Within DFT-PBEsol, silica (space group No. 141) is found to have a total energy with respect to the P41212 structure of 133.0 meV/atom.